First-principles data

ScFe2Pd8 in C2/m, No. 12 by r²SCAN → Bader partial charge averaged over Sc sites 1.66 e, Bader partial charge averaged over Fe sites 0.78 e, Bader partial charge averaged over Pd sites -0.40 e
Ba3Gd2O7 in I4/mmm, No. 139 by r²SCAN → imaginary part of the interband dielectric function at 0.5 eV 0.77, imaginary part of the interband dielectric function at 0.75 eV 20, imaginary part of the interband dielectric function at 1 eV 17, imaginary part of the interband dielectric function at 1.25 eV 4.8, imaginary part of the interband dielectric function at 1.5 eV 2.1, imaginary part of the interband dielectric function at 2 eV 0.66
PrTl3 in Pm-3m, No. 221 by r²SCAN → abs. cross section per particle volume (small sphere in water, 400–700 nm) 16 μm²/μm³, abs. cross section per particle volume (small sphere in water, 700–1350 nm) 3.4 μm²/μm³
NiCuAuZn in Pmmm, No. 47 by r²SCAN → real permittivity ε′ at 633 nm -5.2, imaginary part of the relative permittivity at 633 nm 24
CaAgBiTe3 in P21/m by r²SCAN+rVV10 → closest Ag–Ag contact distance 2.84 Å, shortest Ag–Te bond length 2.89 Å, shortest Bi–Te bond length 3.09 Å, shortest Ca–Te bond length 3.24 Å
Nb2RuAl3 in P63/mmc by r²SCAN → width of the hyperbolic frequency range 0.00 eV, interband ε_2 averaged over 800–2500 nm 43
VW2Cr3 in P4/mmm, No. 123 by r²SCAN → shortest V–Cr bond length 2.57 Å, shortest W–Cr bond length 2.59 Å
Tl4Nb2S11 in P-1, No. 2 by r²SCAN+rVV10 → closest S–S contact distance 2.07 Å, shortest Nb–S bond length 2.28 Å, shortest Tl–S bond length 2.95 Å
Na3Cu(NO3)(P2O7)·3H2O in P21/m by r²SCAN+U → magnitude of e²qQ/h at the N site 0.227 MHz, position of the highest-frequency peak in the nitrogen NQR spectrum 0.215 MHz
YbCr2Si2 in I4/mmm by r²SCAN → spectral position of the reflectivity minimum 440 nm, reflectance at the dip 42 %
Nb2Pd4Au3 in C2/m by r²SCAN (remark: metallic, and in good metals electrons carry most of the heat) → Pugh's ductility index (B/G) 2.83, longitudinal wave speed c_L 4.62 km s⁻¹, transverse acoustic velocity 2.26 km s⁻¹, mean sound speed 2.54 km s⁻¹, Θ_D 300 K, glass limit of κ_lat 0.80 W m⁻¹ K⁻¹
Zn2FeCr3O8 in R-3m, No. 166 by HSE → maximum absolute site-projected moment within Fe spheres 4.04 Bohr magnetons, maximum absolute site-projected moment within Cr spheres 2.46 Bohr magnetons
Ca2PbI6 in R-3m, No. 166 by r²SCAN+rVV10 → bandgap pressure coefficient α_P 5.4 meV/GPa, calculated band-gap deformation potential dE_g/d ln V -0.07 eV, calculated V(∂E_g^dir/∂V) 0.84 eV, bulk modulus under hydrostatic loading 13.7 GPa
CrVO3 in P1 by r²SCAN+U → CBM effective mass 17.00 m₀
YScMg in I4mm by r²SCAN → abs. cross section per particle volume (small sphere in water, 400–700 nm) 23 μm²/μm³, abs. cross section per particle volume (small sphere in water, 700–1350 nm) 6.7 μm²/μm³
Ba2Ag3In6 in P-62m by r²SCAN → R at λ = 450 nm 57 %, R at λ = 550 nm 58 %, R at λ = 633 nm 59 %, R at λ = 650 nm 61 %